| Formula | Case | Method | Remark | Result |
|---|---|---|---|---|
| amorphous In-Ga-Zn-O (In:Ga:Zn = 10:1:1) | 60 In atoms, sample 5, generated by quenching, no defect introduced | HSE06 on r²SCAN geometries | such values missed their lab check, which had only other elements; a learned potential made the glass | overall mean magnitude of the ¹¹⁵In NMR quadrupolar coupling C_Q 208 MHz; mean abs(C_Q) of ¹¹⁵In (31 sites, In–O CN = 5) 223 MHz; mean abs(C_Q) of ¹¹⁵In (29 sites, In–O CN = 6) 192 MHz |
| amorphous indium zinc oxide with an atomic In:Zn ratio of 1:1 | 36 In atoms, sample 6, generated by quenching, no defect introduced | HSE06 on r²SCAN geometries | such values missed their lab check, which had only other elements; a learned potential made the glass | overall mean magnitude of the ¹¹⁵In NMR quadrupolar coupling C_Q 218 MHz; mean abs(C_Q) of ¹¹⁵In (15 sites, In–O CN = 5) 254 MHz; mean abs(C_Q) of ¹¹⁵In (19 sites, In–O CN = 6) 175 MHz |
| amorphous In-Ga-Zn oxide (In:Ga:Zn = 3:2:1) | 36 In atoms, defect-free, quenched sample 3 | HSE06 on r²SCAN geometries | such values missed their lab check, which had only other elements; a learned potential made the glass | overall mean magnitude of the ¹¹⁵In NMR quadrupolar coupling C_Q 198 MHz; mean abs(C_Q) of ¹¹⁵In (13 sites, In–O CN = 5) 210 MHz; mean abs(C_Q) of ¹¹⁵In (23 sites, In–O CN = 6) 192 MHz |
| amorphous indium gallium oxide with an atomic In:Ga ratio of 1:5 | 12 In atoms, sample 4, generated by quenching, no defect introduced | HSE06 on r²SCAN geometries | such values missed their lab check, which had only other elements; a learned potential made the glass | overall mean magnitude of the ¹¹⁵In NMR quadrupolar coupling C_Q 187 MHz; mean abs(C_Q) of ¹¹⁵In (4 sites, In–O CN = 5) 172 MHz; mean abs(C_Q) of ¹¹⁵In (8 sites, In–O CN = 6) 194 MHz |